{"compound": "Sc5Co4Sn", "space_group": "P4/mmm", "method": "DFT-r2SCAN", "remark": "doubtful: it relaxed to a cell whose proportions differ from the given one's by over 8%", "total magnetic moment per atom [μB/atom]": 0.2}